crystal, space group, case, theory, remark, calculated energy gap [eV]
Al3GaSb4, P-43m, -, r2SCAN meta-GGA, -, 0.76
CaZn2Al2, I4/mmm, -, r2SCAN+rVV10, -, 0.00
SnHfO4, Cmmm, start: r²SCAN, GW (G0W0 from r2SCAN), -, 4.65
ZrAg2Sr2S5, C2/m, -, an optimally tuned hybrid with spin-orbit coupling, -, 1.58
AgPd6Nb, Cmmm, -, r2SCAN meta-GGA, -, 0.00
PaVO5, C2/c, -, HSE06 hybrid DFT, -, 4.43
Cd23Mg8PbSe32, P-42m, -, HSEsol, -, 1.26
CdHgMg2Se4, I-42m, -, an optimally tuned hybrid with spin-orbit coupling, -, 2.46
LiKS, P4/nmm, -, HSE06 hybrid DFT, -, 4.26
Sn2InNa, P2_12_12_1, -, HSE06 hybrid DFT, -, 0.55
YRb3O3, C2/m, -, DD-r2SCANH with spin-orbit coupling, -, 5.19
Ge7TaTe16, I-4, -, HSE06 hybrid DFT, -, 0.58
CaMg7Ga16Te16Se16, C2, -, HSEsol, -, 2.42
V8Ca7NaO16, C2/m, -, HSE06 hybrid DFT, -, 1.63
Li3HoP2, P-3m1, -, DD-r2SCANH, 4f levels left out, 0.93
Hf2B, R-3m, -, r2SCAN meta-GGA, -, 0.00
Ga9Cd16Ag7S32, Cm, spin-unpolarized, r2SCANh, -, 1.45
Ni9TaSb2, P4/mmm, -, DFT (PBEsol), -, 0.00
GaSc3Cs4P8S28, C2, -, HSEsol, -, 3.22
Nb4Ca3O12F2, R-3m, -, HSE06 hybrid DFT, -, 4.21
ScZnRbS3, Cmcm, -, HSE06 hybrid DFT, -, 3.17
TaY3N4, Cmmm, -, r2SCAN meta-GGA, -, 0.00
ZrHf7Cr8F48, I4/mmm, -, r2SCAN+U, -, 2.06
Ga2SnTe, I-42d, -, QSGW, -, 0.82